Computed values

ordered Mg$_{0.5}$Zn$_{0.5}$Pd (Fm$\bar{3}$m, #225) by r²SCAN → density of states within about 0.2 eV of the Fermi level 0.408 states/eV per atom, mean Fermi velocity 7.416 10⁵ m/s